Compound, Space group, Case, Functional, Remark, Result, lab value
TaRu3, Pm-3m, -, GGA-PBE, -, electronic DOS in a window of about ±0.4 eV centered on the Fermi energy 1.114 states/eV per atom, -
Os2ThB2, No. 70, "Ba on the Th site, 1 in 6", r²SCAN, -, electronic DOS in a window of about ±0.4 eV centered on the Fermi energy 0.298 states/eV per atom, -
cubic Si4GeC3, "P-43m, cubic", "neutral V(Si) center, simulation box of 32 atoms", RPBE, -, electronic DOS in a window of about ±0.4 eV centered on the Fermi energy 0.116 states/eV per atom, -
C15 HfZn2, Fd-3m, -, r²SCAN, doubtful, electronic DOS in a window of about ±0.4 eV centered on the Fermi energy 0.841 states/eV per atom, -
orthorhombic AuPb4, "Ccce, orthorhombic", -, GGA-PBE, "doubtful: the average over energy may be far from the value at the Fermi level itself, and can even change the other way", electronic DOS in a window of about ±0.4 eV centered on the Fermi energy 0.497 states/eV per atom, -
ZrTaC2, P4/mmm, "Mo substituting for Ta, under -1.6% of biaxial strain in the (001) plane, 1 in 8", DFT-LDA, -, electronic DOS in a window of about ±0.4 eV centered on the Fermi energy 0.268 states/eV per atom, -
orthorhombic ZrMoIr2Si2, "Pmn2_1, orthorhombic", "Ni(Ir) center (site 1 of 2), on 1 of 8 sublattice sites", r²SCAN, -, electronic DOS in a window of about ±0.4 eV centered on the Fermi energy 0.474 states/eV per atom, -
monoclinic SnSi5C3Ge3, "Pm, monoclinic", -, GGA-PBE, -, electronic DOS in a window of about ±0.4 eV centered on the Fermi energy 0.097 states/eV per atom, -
ferrite (Fe), -, -, DFT-LDA, -, electronic DOS in a window of about ±0.4 eV centered on the Fermi energy 0.994 states/eV per atom; near-EF spin polarization 32.52 %; largest local spin magnetic moment μ_spin 2.196 μB, "ordered moment = 2.2 μB (bcc, for Fe, 0 K, neutron diffraction)"
tetragonal ordered Ta0.5Nb0.5Ru, "P4/mmm, tetragonal", "W(Ta) center, 12.5% W doping, -0.8% biaxial strain in the (001) plane", GGA-PBEsol, -, electronic DOS in a window of about ±0.4 eV centered on the Fermi energy 0.847 states/eV per atom, -
HfTaSe4, P-3m1, "neutral Hf vacancy, 24-atom cell", r2SCAN+D3(BJ), -, electronic DOS in a window of about ±0.4 eV centered on the Fermi energy 0.586 states/eV per atom, -
MoSiO4, Cmmm, -, GGA-PBE, doubtful: the cell's symmetry or starting geometry may have kept it from a lower structure, electronic DOS in a window of about ±0.4 eV centered on the Fermi energy 0.339 states/eV per atom, -
cubic PdSbSe, "P2_13, cubic", -, r2SCAN+rVV10, -, electronic DOS in a window of about ±0.4 eV centered on the Fermi energy 0.383 states/eV per atom, -
cubic ordered SnAs0.75P0.25, "Pm-3m, cubic", -, r2SCAN+SOC, -, electronic DOS in a window of about ±0.4 eV centered on the Fermi energy 0.334 states/eV per atom, -
cubic Laves phase YAl2, -, -, revTPSS, -, electronic DOS in a window of about ±0.4 eV centered on the Fermi energy 0.514 states/eV per atom, -
trigonal TiMoS2Te2, "P3m1, trigonal", "Bi(Ti) center, on 1 of 4 sublattice sites", DFT-LDA, -, electronic DOS in a window of about ±0.4 eV centered on the Fermi energy 0.390 states/eV per atom, -